Calculated properties

| Formula | Symmetry | Functional | Result |
|---|---|---|---|
| Sc6InAl | P4/mmm | DFT (r2SCAN) | occupation n_3d per Sc atom 1.8; mean energy of the filled scandium 3d states measured from the Fermi level -1.07 eV; occupation n_5s per In atom 1.2; mean energy of the filled indium 5s states measured from the Fermi level -5.91 eV; occupation n_5p per In atom 2.9; mean energy of the filled indium 5p states measured from the Fermi level -1.93 eV |
| copper(III) fluoride (CuF3) | P6322 | DFT (r2SCAN) | occupation n_3d per Cu atom 8.7; centre of gravity of the occupied Cu 3d states with respect to the top of the valence band -3.19 eV; occupation n_2p per F atom 5.6; centre of gravity of the occupied F 2p states with respect to the top of the valence band -2.11 eV |
| SrAs | Pbca | r2SCAN+rVV10 | occupation n_4s per As atom 1.7; centre of gravity of the occupied As 4s states with respect to the top of the valence band -10.06 eV; occupation n_4p per As atom 4.4; centre of gravity of the occupied As 4p states with respect to the top of the valence band -1.99 eV |
| RbLiWS4 | P21/m | r2SCAN+rVV10 | occupation n_4p per Rb atom 6.0; centre of gravity of the occupied Rb 4p states with respect to the top of the valence band -10.28 eV; occupation n_5d per W atom 4.6; occupation n_3p per S atom 4.6; centre of gravity of the occupied S 3p states with respect to the top of the valence band -2.14 eV |